DFT results

Co5 Fe2 Ni1 (P4/mmm) by PET-OMat-S (machine-learned potential) → frequency of the lowest Γ-point optical mode (negative values denote imaginary frequencies) 61.92 cm⁻¹
C1 Si1 (Amm2), under biaxial strain of +1% in the (001) plane by GGA-PBEsol → frequency of the lowest Γ-point optical mode (negative values denote imaginary frequencies) 178.8 cm⁻¹